DFT results

r2SCAN meta-GGA gives the point defect Sc_{Hf} in Hf2Ge (I4/mcm) (1 in 16) a lattice constant a of 6.615 Å, a lattice constant c of 5.284 Å, a mean distance from the doped site to its 15 nearest neighbours of 3.215 Å and a change in volume per atom of 0.381 %.
DFT (PBEsol) predicts that CdSn4Se5 (I4) has a lattice constant a of 9.307 Å and a lattice constant c of 5.916 Å.